Computed values

r²SCAN-D4//ωB97X-D3(BJ) run on gaseous Cu(CH3N(CH3)CH2CH(CH2)O)(dmap), dmap: 1-dimethylamino-2-propoxide (remark: a species has a lower, rearranged form) finished: S–T gap (E_triplet − E_singlet) = 42.9 kJ mol⁻¹